Cr³⁺ in K2LiAlF6 at P = 7 GPa | embedded-cluster CASCI(3,5) on r²SCAN orbitals | position of the ²E level: 1.947 eV | Franck–Condon excitation energy of the ⁴T_2 state: 1.974 eV | Stokes shift ΔES(⁴T_2): 0.327 eV | emission photon energy: 1.648 eV
Cr³⁺ in Cs2KScF6 at P = 1 GPa | VASP and PySCF (embedded CASSCF) | position of the ²E level: 2.445 eV | Stokes shift ΔES(⁴T_2): 0.320 eV | emission photon energy: 1.440 eV